{"compound": "Sn2Ni3Ag2", "space_group": "R-3m, #166", "method": "HISS+SOC", "density of states N(E) averaged over approximately EF ± 0.2 eV [states/eV per atom]": 0.309}
{"compound": "ZnCdOS", "space_group": "P4/nmm, #129", "method": "DFT-PBEsol", "density of states N(E) averaged over approximately EF ± 0.2 eV [states/eV per atom]": 0.218}
{"compound": "CuPdRhZr", "space_group": "Pmmm, #47", "method": "DFT-HSE06", "density of states N(E) averaged over approximately EF ± 0.2 eV [states/eV per atom]": 0.145}
{"compound": "Rh3WTi2", "space_group": "P4/mmm, #123", "method": "DFT (LDA)", "density of states N(E) averaged over approximately EF ± 0.2 eV [states/eV per atom]": 0.915}
{"compound": "NiCoZr2", "space_group": "P21/m, #11", "system": "under biaxial strain of +0.5% in the (001) plane", "method": "SCAN+rVV10", "density of states N(E) averaged over approximately EF ± 0.2 eV [states/eV per atom]": 0.810}
{"compound": "MnGeN2", "space_group": "P63/mmc, #194", "system": "with the lattice vectors of CoGeN2", "method": "DFT-HSE06", "density of states N(E) averaged over approximately EF ± 0.2 eV [states/eV per atom]": 0.110, "spin polarisation in the vicinity of the Fermi level [%]": 69.03, "maximum atom-resolved spin moment [μB]": 2.810, "observed": "unstrained MnGeN2 (phase not stated): ordered moment = 4.8 μB (for Mn, 4.2 K)"}
{"compound": "BiFeV", "space_group": "P63/mmc, #194", "method": "DFT-HSE06", "remark": "doubtful: the cell isn't fully relaxed", "density of states N(E) averaged over approximately EF ± 0.2 eV [states/eV per atom]": 0.201, "spin polarisation in the vicinity of the Fermi level [%]": -52.71, "maximum atom-resolved spin moment [μB]": 3.237}
{"compound": "RuIr3", "space_group": "Pm-3m, #221", "method": "DFT-HSE06", "density of states N(E) averaged over approximately EF ± 0.2 eV [states/eV per atom]": 0.618}
{"compound": "In2As", "space_group": "P63/mmc, #194", "method": "r²SCAN+SOC", "remark": "doubtful", "density of states N(E) averaged over approximately EF ± 0.2 eV [states/eV per atom]": 0.327}
{"compound": "Mo3V3Ge2Si", "space_group": "P-62m, #189", "system": "with the lattice vectors of Ti3Mo3Ge2Si", "method": "DFT-HSE06", "density of states N(E) averaged over approximately EF ± 0.2 eV [states/eV per atom]": 0.285}
{"compound": "InScSr", "space_group": "P4/nmm, #129", "method": "vdW-DF-cx", "density of states N(E) averaged over approximately EF ± 0.2 eV [states/eV per atom]": 0.586}
{"compound": "Al5Ru3", "space_group": "Cmm2, #35", "method": "DFT-r2SCAN", "density of states N(E) averaged over approximately EF ± 0.2 eV [states/eV per atom]": 0.276}
{"compound": "Ag2Pt5Pd", "space_group": "Immm, #71", "system": "+1.6% strain along the [001] axis, no transverse cell relaxation", "method": "DFT-PBEsol", "density of states N(E) averaged over approximately EF ± 0.2 eV [states/eV per atom]": 0.965, "energy relative to the unstrained structure [meV atom⁻¹]": 3.578, "uniaxial stress (tension positive) [GPa]": 4.517}
{"compound": "GaNi6Ta", "space_group": "P4/mmm, #123", "method": "DFT-PBEsol", "density of states N(E) averaged over approximately EF ± 0.2 eV [states/eV per atom]": 0.223}
{"compound": "YB2C2", "space_group": "P4/mbm, #127", "method": "MS-B86bl", "density of states N(E) averaged over approximately EF ± 0.2 eV [states/eV per atom]": 0.178}
{"compound": "BaCd2", "space_group": "P6/mmm", "method": "DFT (LDA)", "density of states N(E) averaged over approximately EF ± 0.2 eV [states/eV per atom]": 0.650, "Voigt–Reuss–Hill shear modulus [GPa]": 9.76, "E_VRH [GPa]": 25.75, "elastic stiffness coefficient c11 [GPa]": 85.39, "elastic stiffness coefficient c12 [GPa]": 37.85, "elastic stiffness coefficient c13 [GPa]": 31.54}
{"compound": "Heusler InPd2Gd", "system": "under biaxial strain of +1% in the (001) plane", "method": "PBEsol+U+SOC", "density of states N(E) averaged over approximately EF ± 0.2 eV [states/eV per atom]": 0.570, "maximum atom-resolved spin moment [μB]": 6.883, "maximum absolute local orbital moment [μB]": 0.003}
{"compound": "Ru3Rh", "space_group": "P63/mmc", "method": "HISS+SOC", "density of states N(E) averaged over approximately EF ± 0.2 eV [states/eV per atom]": 0.682}
{"compound": "Al2NP", "space_group": "P-4m2", "system": "-2.4% uniaxial strain along [100]", "method": "M06-SX", "remark": "doubtful: the average over energy may be far from the value at the Fermi level itself, and can even change the other way", "density of states N(E) averaged over approximately EF ± 0.2 eV [states/eV per atom]": 0.047}
{"compound": "MoHfGe2", "space_group": "Imm2, #44", "method": "WC", "density of states N(E) averaged over approximately EF ± 0.2 eV [states/eV per atom]": 0.888, "average electron speed at the Fermi level [10⁵ m/s]": 2.375}
{"compound": "RuNbN2", "space_group": "Pmc21, #26", "method": "AM05", "density of states N(E) averaged over approximately EF ± 0.2 eV [states/eV per atom]": 0.392}
{"compound": "Ru2MoNb3", "space_group": "Cmmm, #65", "system": "under biaxial strain of +0.75% in the (001) plane", "method": "DFT-PBEsol", "density of states N(E) averaged over approximately EF ± 0.2 eV [states/eV per atom]": 0.762, "energy relative to the unstrained structure [meV atom⁻¹]": 2.055, "average in-plane stress (tensile positive) [GPa]": 2.773}
{"compound": "CrSi2", "space_group": "I4/mmm, #139", "method": "DFT-r2SCAN", "density of states N(E) averaged over approximately EF ± 0.2 eV [states/eV per atom]": 0.061}
{"compound": "ordered SrMgSi0.5Ge0.5", "space_group": "P4mm, #99", "system": "-2.25% strain along the [110] axis, no transverse cell relaxation", "method": "SCAN", "density of states N(E) averaged over approximately EF ± 0.2 eV [states/eV per atom]": 0.053, "energy relative to the unstrained structure [meV atom⁻¹]": 4.259, "uniaxial stress (tension positive) [GPa]": -2.370}